Task: estimate the MACE-MPA-0 (machine-learned potential) result for cubic antiperovskite MgCNi3 ((001)-plane biaxial strain: -3%).
Answer: strain-induced change in total energy 23.16 meV/atom and direction-averaged in-plane stress σip (positive for tension) -11.63 GPa

Q: What does Stillinger-Weber (force field) give for tetragonal ZnCdS2 (space group P-4m2) ((001)-plane biaxial strain: +2.4%)?
A: The strain-induced change in total energy is 9.707 meV/atom and the direction-averaged in-plane stress σip (positive for tension) is 2.855 GPa.

Task: estimate the PET-OMAD-S (machine-learned potential) result for rhombohedral Sb (space group R-3m) (-2% biaxial strain in the (10-10) plane).
Answer: strain-induced change in total energy 5.161 meV/atom and direction-averaged in-plane stress σip (positive for tension) -1.447 GPa

Task: estimate the PET-OMAD-S (machine-learned potential) result for AlB2-type HfB2 (space group P6/mmm) (-0.8% uniaxial deformation along [0001]).
Answer: strain-induced change in total energy 0.647 meV/atom and longitudinal stress in uniaxial tension (+) or compression (−) -2.592 GPa

Q: What does MACE-MPA-0 (machine-learned potential) give for cubic HgF2 (-2.4% axial strain along [111] at fixed cross-section)?
A: The strain-induced change in total energy is 3.007 meV/atom and the longitudinal stress in uniaxial tension (+) or compression (−) is -2.734 GPa.

Task: estimate the MACE-MPA-0 (machine-learned potential) result for rock-salt BaTe (space group Fm-3m) (+2% biaxial strain in the (001) plane).
Answer: strain-induced change in total energy 8.267 meV/atom and direction-averaged in-plane stress σip (positive for tension) 1.418 GPa

Task: estimate the MACE-MPA-0 (machine-learned potential) result for Sc2GaN3 (space group I4/mmm) (-4.5% uniaxial strain along [001], other dimensions held).
Answer: strain-induced change in total energy 26.69 meV/atom and longitudinal stress in uniaxial tension (+) or compression (−) -18.71 GPa

Task: estimate the GFN1-xTB (tight binding) result for InP (+0.75% uniaxial deformation along [001]).
Answer: strain-induced change in total energy 0.225 meV/atom and longitudinal stress in uniaxial tension (+) or compression (−) 0.356 GPa

Task: estimate the PET-MAD-S 1.6 (machine-learned potential) result for rhombohedral GeSiC2 (space group R3m) ((0001) in-plane biaxial strain of +2.4%, no out-of-plane cell relaxation).
Answer: strain-induced change in total energy 17.84 meV/atom and direction-averaged in-plane stress σip (positive for tension) 9.836 GPa

Q: What does SCAN give for rhombohedral AlBNAs (space group R3m) (-2% uniaxial deformation along [0001])?
A: The strain-induced change in total energy is 5.898 meV/atom and the longitudinal stress in uniaxial tension (+) or compression (−) is -7.614 GPa.

Task: estimate the rigid-ion Morse (force field) result for MgO ((001)-plane biaxial strain: -1.2%).
Answer: strain-induced change in total energy 2.942 meV/atom and direction-averaged in-plane stress σip (positive for tension) -4.250 GPa

Task: estimate the LDA result for cubic Ca3PCl3 (space group Pm-3m) ((001)-plane biaxial strain: -1.5%).
Answer: strain-induced change in total energy 4.628 meV/atom and direction-averaged in-plane stress σip (positive for tension) -2.088 GPa